Task: estimate the rigid-ion Morse (force field) result for Sn3GeO8 (I-42m) (+2.4% biaxial strain in the (001) plane, other dimensions held).
Answer: strain-induced change in total energy 21.64 meV atom⁻¹ and mean biaxial stress (tension positive) 12.18 GPa

Task: estimate the r2SCAN result for hexagonal close-packed tin.
Answer: average DOS within approximately ±0.2 eV of the Fermi level 0.476 states/eV per atom, mean carrier speed at the Fermi energy 13.50 10⁵ m/s and total energy with respect to the diamond structure 231.4 meV atom⁻¹